Ca2HfZrSbP3 [Pm], -1% biaxial strain in the (001) plane by PET-MAD-S 1.6 (machine-learned potential) (remark: without LO-TO splitting) → highest Γ-point phonon frequency 318 cm⁻¹